DFT results

Q: What does revTPSS give for Nb4VGe (Amm2) (remark: doubtful: it includes the strain energy of another functional's geometry)?
A: The enthalpy of mixing ΔH_mix from the Cmmm end members V5Ge and Nb5Ge is 30.55 meV/atom.

Q: What does revTPSS give for Nb3V2Ge (#65) (remark: doubtful: it includes the strain energy of another functional's geometry)?
A: The enthalpy of mixing ΔH_mix from the Cmmm end members V5Ge and Nb5Ge is 45.03 meV/atom.